Computed values

Within r²SCAN + defect scattering theory, a pair made of an O interstitial and a missing Y atom (O_i–v_Y) in YAl2 (space group Fd-3m, No. 227) (remark: not checked against measurements) is found to have a Δρ_0/c in the dilute limit of 54.3 μΩ cm per at.%.

Within r2SCAN, an As vacancy near the interface of pseudomorphic Al0.25Ga0.75As on GaAs(001) (9.2 Å into the GaAs from interface 1, at a site bonded to 4 Ga) (remark: one site in one model; a metastable level in HSE06; the defect moves or rebonds away from this site; not converged with the cell's size; the same calculation in HSE06 missed its lab check) is found to have a (-1/-2) charge transition level above the VBM of GaAs of 0.74 eV and a (-2/-3) charge transition level above the VBM of GaAs of 0.50 eV.

An O atom (bonded to 2 Ga; to 1 In and 2 Ga without the defect; 2.03 Å from the defect) at an O vacancy (charge +2; the missing O was bonded to 1 In and 2 Ga; nearest metals Ga at 2.1 Å, Ga at 2.3 Å, In at 2.4 Å, Ga at 3.1 Å and Ga at 3.2 Å) in amorphous In-Ga oxide (In:Ga = 1:5) was studied in HSE06 on r²SCAN geometries (remark: such values missed their lab check; a learned potential made the glass; includes a lasting rearrangement of the glass), where its C_Q(¹⁷O) equals 4.27 MHz.

Within RPBE on rescaled rev-vdW-DF2 geometries, scandium replacing one ruthenium atom in the topmost atomic plane of the aluminum/ruthenium-terminated (110) surface of RuAl (remark: the same calculation in rev-vdW-DF2 missed its lab check on pure metals) is found to have a substitution energy of Sc for Ru relative to bulk Sc and bulk Ru of -0.97 eV and an energy of segregation from the corresponding site 4.2 Å deep to this site (negative if favorable) of -1.35 eV.

The reaction Y-O-H* + AlMe3 → Y-O-AlMe2* + CH4 (next cycle's ligand exchange; following O-H* + YCp3 → O-Y(C5H5)2* + CpH and then O-Y(C5H5)2* + H2O → O-Y(C5H5)(OH)* + CpH and then O-Y(C5H5)(OH)* + H2O → O-Y(OH)2* + CpH; the grafted Y is bonded to three O and one OH of the surface) on hydroxylated α-cristobalite SiO2(101) (single silanols, 4.9 OH/nm²) (1.63 nm² cell) was studied in r²SCAN+rVV10 (remark: a surface group had already gained or lost an atom, unlike in the equation; the starting fragment isn't quite the equation's), where its new Al-O bond length in the product equals 1.72 Å.

Within harmonic transition-state theory on RPBE//rev-vdW-DF2, CH3CH2I* → CH2CH2I* + H* on Ru(0001) precovered with 2.9 CH2CHCH2/nm² (1.02 nm² cell) (remark: the reactant is unbound in this method, so this means little) is found to have a log10 of the forward rate coefficient in s⁻¹ at 200 °C of -1.5, a log10 of the forward rate coefficient in s⁻¹ at 300 °C of 0.9 and a log10 of the forward rate coefficient in s⁻¹ at 400 °C of 2.5.

a substrate-free HfO2 film 5 cation layers thick, cut parallel to the (101) plane of the tetragonal P42/nmc crystal (indexed on a 3.6 × 3.6 × 5.2 Å cell, with 1 × (O replaced by 2 Cl) on each face per 45 Å² cell) was studied in r²SCAN on r²SCAN+rVV10 geometries (remark: not checked against measurements; the bare film is only metastable), where its energy of the exchange reaction between the bare film and HCl, evolving H2O, per O replaced by 2 Cl (negative if exothermic) equals -2.089 eV.

Within HSE06 ΔSCF on r²SCAN+rVV10 geometries, a surface Zn atom (bonded to 3 O, and to Cl of the adsorbate; 1.4 Å below the adsorbate-free surface's top heavy atom; Zn-O 1.92 to 1.96 Å, Zn-adsorbate Cl 2.41 Å) beside intact adsorbed HfCl4 on ZnO(0001) (wurtzite, hydroxylated, 5.6 bridging OH/nm²) (coverage 0.92 per nm²) (remark: its lab check passed, but had no case like this; the slab has an unscreened polarization field; the slab's own field lowers the top's lines by roughly 0.2 eV against the substrate's; its calibration, in a metal, may not carry over; a bond of the surface opens) is found to have a Zn 2p3/2 BE (vs. E_vac of the adsorbate-free surface, one-point calibration to experiment) of 1024.54 eV.

Within r²SCAN ΔSCF, an O atom (neighbours Ga at 1.89 Å (which has 4 O), Zn at 1.97 Å (4 O), Zn at 2.01 Å (4 O), In at 2.25 Å (6 O); 3.89 Å from the defect) at an O vacancy (charge +2; the missing O was bonded to 1 In, 1 Ga and 1 Zn; nearest metals Zn at 2.7 Å, Zn at 2.7 Å, Ga at 2.8 Å, In at 3.1 Å and Ga at 3.6 Å) in amorphous In-Ga-Zn oxide (In:Ga:Zn = 2:1:2) (remark: not checked against measurements; a learned potential made the glass; includes a lasting rearrangement of the glass; without the cell's charged background, about 0.2 eV higher per unit of positive charge) is found to have an O 1s core-level binding energy shift relative to the O average in the defect-free film of 0.69 eV.

Within harmonic transition-state theory on rev-vdW-DF2, the ε-TaN(10-11) surface reaction Ta(CH3)3(NH2)Cl2(ad) + H(ad) → Ta(CH3)2(NH2)Cl2(ad) + CH4(ad) (N termination) (remark: this method missed its lab check on barriers; a bond is so stretched that an adsorbate may be little more than its pieces; a pose with a barely broken bond is lower; the barrier may be far too high, as the path may not begin at the reactant's lowest pose; the path may not begin at the reactant's pose; no saddle, as the path falls straight to the products) is found to have a common logarithm of the rate constant of the forward reaction in s⁻¹ per site, at 200 °C and unit coverages of -1.4 and a common logarithm of the rate constant of the forward reaction in s⁻¹ per site, at 300 °C and unit coverages of 1.1.

One impact of a neutral 25 eV O atom on β-Si3N4(0001) (clean, reconstructed surface) (incident along the normal, aimed at a point 0.1 Å from the highest Si atom, on a line that passes 0.10 Å from Si 0.6 Å below the top and 1.66 Å from N at the top, slab at 0 K, depths below the host's highest atom, negative above it) was studied in r²SCAN molecular dynamics (remark: one trajectory, not a mean), where its distance from the projectile to the nearest atom at 28.7 fs equals 2.12 Å, its distance from the projectile to the nearest atom at 39.3 fs equals 2.59 Å and its distance from the projectile to the nearest atom at 49.4 fs equals 3.21 Å.

The reaction HCl(g) → HCl(surface, split or whole) on originally bare (010) face of alpha-MoO3 after uptake of 10.8 HCl molecules per square nanometer (1.29 nm² cell) was studied in r²SCAN+rVV10 (remark: not checked against measurements; a rebuilt layer, which a real surface needn't reach; the slab may be too thin), where its average reaction energy from zero to this coverage equals -0.41 eV and its mean energy of reaction for raising the coverage from 7.0 per nm² to this value equals -0.38 eV.

A pair made of a Ga substitutional on Al and a H interstitial (Ga_Al–H_i) in w-AlN (charge -1, Cs symmetry, local vibrational mode: the highest of 3) was studied in HSE06 at r²SCAN's lattice, where its harmonic wavenumber equals 1687 cm^-1.

Within transition-state theory with Eckart tunneling on r²SCAN-D4//ωB97X-D3(BJ), the homogeneous gas-phase protolytic reaction between Al(C2H5)F2 and HF producing AlF3 and C2H6 (remark: the same calculation in ωB97M-V missed its lab check on rates; overstated, as the saddle lies below the reactants) is found to have a log10(k_∞/cm³ molecule⁻¹ s⁻¹) at 100 °C of -9.3, a log10(k_∞/cm³ molecule⁻¹ s⁻¹) at 200 °C of -9.5, a log10(k_∞/cm³ molecule⁻¹ s⁻¹) at 300 °C of -10.0 and a log10(k_∞/cm³ molecule⁻¹ s⁻¹) at 400 °C of -10.3.

Substitutional O on the As site at the As core of a Lomer dislocation in GaAs (space group F-43m, No. 216) (Burgers vector 1/2⟨110⟩, line along ⟨110⟩, glide plane (001), core structure: 5/7 ring, one defect per 16.0 Å of line) was studied in dielectric-dependent r²SCAN hybrid on r²SCAN geometries (remark: the same calculation in r2SCAN missed its lab check in Si; includes the potential of a charged line, which depends on the cell; the crystal between the cell's cores is strongly sheared), where its defect–dislocation interaction energy at defect charge q = +1, with attraction counted as positive equals 1.43 eV.

Within rev-vdW-DF2, the reaction Si3H8* → SiH3SiH2* + SiH3* on Ru/Si-terminated CsCl-type RuSi(110) precovered with 3.1 PF3 per nm² (0.97 nm² cell) (remark: this method missed its lab check on clean surfaces' barriers; the saddle has no imaginary mode on a rigid slab; the barrier may be too low, as DFT didn't follow the whole path) is found to have a transition-state level on the energy profile, with the gas-phase reactant as zero of -1.24 eV and a transition-state destabilization relative to the clean surface, both energies referenced to the gas (positive = less stable) of 1.45 eV.